r²SCAN run on 3C-SiC, doped with 10^19.5 cm⁻³ Al, grown at 1800 °C with anion share 0.8 finished: base-10 logarithm of the hole concentration per cm³ = 19.50, acceptor ionization energy = 0.0839 eV, chemical potential excess over saturation = -0.550 eV